Calculated properties

Crystal, Symmetry, Case, Functional, Remark, E_form [eV]
LaAlTa2O8, "Cm, No. 8", "neutral V_{Ta} center (site 2 of 2), 48-atom host supercell, chemical potentials taken from the elemental phases", LDA, doubtful: it includes the strain energy of another functional's geometry, 14.29
CrAsSe, "Pca21, No. 29", "neutral Cr_{Se} center, 24-atom host supercell, chemical potentials taken from the elemental phases", PBEsol, doubtful, 3.63